Calculated properties

Crystal & Space group & Theory & Remark & Result \\
\hline
YRh₂Si₂ & I4/mmm, no. 139 & DFT (r2SCAN) & not checked against measurements & Rh-s fraction of the projected DOS at the Fermi energy 1 %; Rh p contribution to the projected density of states at the Fermi level 2 %; Rh d-state weight in the summed PDOS at E_F 38 % \\
SrCu₂Ga & R-3m, no. 166 & DFT (r2SCAN) & not checked against measurements & Ga-s fraction of the projected DOS at the Fermi energy 2 %; Ga p contribution to the projected density of states at the Fermi level 53 % \\
titanium aluminum carbide 312 MAX phase & - & DFT (r2SCAN) & not checked against measurements & Ti-s fraction of the projected DOS at the Fermi energy 1 %; Ti p contribution to the projected density of states at the Fermi level 1 %; Ti d-state weight in the summed PDOS at E_F 82 %; Al-s fraction of the projected DOS at the Fermi energy 2 %; Al p contribution to the projected density of states at the Fermi level 9 %; Al d-state weight in the summed PDOS at E_F 1 % \\
L11 PtCu & R-3m, no. 166 & DFT (r2SCAN) & not checked against measurements & Pt-s fraction of the projected DOS at the Fermi energy 5 %; Pt p contribution to the projected density of states at the Fermi level 3 %; Pt d-state weight in the summed PDOS at E_F 65 %; Cu-s fraction of the projected DOS at the Fermi energy 10 %; Cu p contribution to the projected density of states at the Fermi level 2 %; Cu d-state weight in the summed PDOS at E_F 15 % \\
SrAg₂Ge₂ & I4/mmm, no. 139 & DFT (r2SCAN) & not checked against measurements & Ge-s fraction of the projected DOS at the Fermi energy 5 %; Ge p contribution to the projected density of states at the Fermi level 66 % \\
BaAg₅ & P6/mmm, no. 191 & DFT (r2SCAN) & not checked against measurements & Ba-s fraction of the projected DOS at the Fermi energy 5 %; Ba p contribution to the projected density of states at the Fermi level 1 %; Ba d-state weight in the summed PDOS at E_F 15 %; Ag-s fraction of the projected DOS at the Fermi energy 46 %; Ag p contribution to the projected density of states at the Fermi level 21 %; Ag d-state weight in the summed PDOS at E_F 11 % \\
9R lithium metal & R-3m, no. 166 & DFT (r2SCAN) & not checked against measurements & Li-s fraction of the projected DOS at the Fermi energy 70 %; Li p contribution to the projected density of states at the Fermi level 30 % \\
β-WB & Cmcm & DFT (r2SCAN) & not checked against measurements & W-s fraction of the projected DOS at the Fermi energy 1 %; W p contribution to the projected density of states at the Fermi level 1 %; W d-state weight in the summed PDOS at E_F 85 %; B-s fraction of the projected DOS at the Fermi energy 1 %; B p contribution to the projected density of states at the Fermi level 13 % \\
YRu2Si2 & I4/mmm & DFT (r2SCAN) & not checked against measurements & Y-s fraction of the projected DOS at the Fermi energy 1 %; Y p contribution to the projected density of states at the Fermi level 2 %; Y d-state weight in the summed PDOS at E_F 25 %; Si-s fraction of the projected DOS at the Fermi energy 3 %; Si p contribution to the projected density of states at the Fermi level 16 %; Si d-state weight in the summed PDOS at E_F 1 % \\
CrB-type calcium monosilicide & Cmcm, no. 63 & DFT (r2SCAN) & not checked against measurements & Ca-s fraction of the projected DOS at the Fermi energy 12 %; Ca p contribution to the projected density of states at the Fermi level 6 %; Ca d-state weight in the summed PDOS at E_F 36 %; Si-s fraction of the projected DOS at the Fermi energy 6 %; Si p contribution to the projected density of states at the Fermi level 38 %; Si d-state weight in the summed PDOS at E_F 3 % \\
Heusler Pd₂ZrAl & Fm-3m, no. 225 & DFT (r2SCAN) & not checked against measurements; the lattice has imaginary phonons at 295 K in one or more functionals & Zr-s fraction of the projected DOS at the Fermi energy 1 %; Zr d-state weight in the summed PDOS at E_F 41 %; Al-s fraction of the projected DOS at the Fermi energy 1 %; Al p contribution to the projected density of states at the Fermi level 18 %; Pd-s fraction of the projected DOS at the Fermi energy 4 %; Pd p contribution to the projected density of states at the Fermi level 2 % \\
SrPd₅ & P6/mmm, no. 191 & DFT (r2SCAN) & not checked against measurements & Sr-s fraction of the projected DOS at the Fermi energy 1 %; Sr d-state weight in the summed PDOS at E_F 1 %; Pd-s fraction of the projected DOS at the Fermi energy 9 %; Pd p contribution to the projected density of states at the Fermi level 2 %; Pd d-state weight in the summed PDOS at E_F 87 % \\
CaNi₂Ge₂ & I4/mmm, no. 139 & DFT (r2SCAN) & not checked against measurements & Ge-s fraction of the projected DOS at the Fermi energy 3 %; Ge p contribution to the projected density of states at the Fermi level 34 % \\
LiRhIn₂ & Fm-3m, no. 225 & DFT (r2SCAN) & not checked against measurements & In p contribution to the projected density of states at the Fermi level 49 %; In d-state weight in the summed PDOS at E_F 1 % \\
FeB-type hafnium monosilicide & - & DFT (r2SCAN) & not checked against measurements & Hf-s fraction of the projected DOS at the Fermi energy 1 %; Hf p contribution to the projected density of states at the Fermi level 2 %; Hf d-state weight in the summed PDOS at E_F 77 %; Si-s fraction of the projected DOS at the Fermi energy 1 %; Si p contribution to the projected density of states at the Fermi level 15 %; Si d-state weight in the summed PDOS at E_F 3 % \\
CaNi₂Si & P6₃/mmc, no. 194 & DFT (r2SCAN) & not checked against measurements & Ca-s fraction of the projected DOS at the Fermi energy 5 %; Ca p contribution to the projected density of states at the Fermi level 2 %; Ca d-state weight in the summed PDOS at E_F 5 %; Ni-s fraction of the projected DOS at the Fermi energy 11 %; Ni p contribution to the projected density of states at the Fermi level 6 %; Ni d-state weight in the summed PDOS at E_F 48 % \\
half-Heusler MgNiBi & - & DFT (r2SCAN) & not checked against measurements & Bi p contribution to the projected density of states at the Fermi level 41 % \\
Cu₃Sn & P6₃/mmc, no. 194 & DFT (r2SCAN) & not checked against measurements & Cu-s fraction of the projected DOS at the Fermi energy 13 %; Cu p contribution to the projected density of states at the Fermi level 11 %; Cu d-state weight in the summed PDOS at E_F 29 %; Sn-s fraction of the projected DOS at the Fermi energy 5 %; Sn p contribution to the projected density of states at the Fermi level 41 % \\
ZrNiGa & P-62m, no. 189 & DFT (r2SCAN) & not checked against measurements; the lattice has imaginary phonons at 295 K in one or more functionals & Ga-s fraction of the projected DOS at the Fermi energy 1 %; Ga p contribution to the projected density of states at the Fermi level 14 % \\
gamma2′-AuCd & - & DFT (r2SCAN) & not checked against measurements & Au-s fraction of the projected DOS at the Fermi energy 24 %; Au p contribution to the projected density of states at the Fermi level 22 %; Au d-state weight in the summed PDOS at E_F 11 %; Cd-s fraction of the projected DOS at the Fermi energy 21 %; Cd p contribution to the projected density of states at the Fermi level 21 %; Cd d-state weight in the summed PDOS at E_F 1 % \\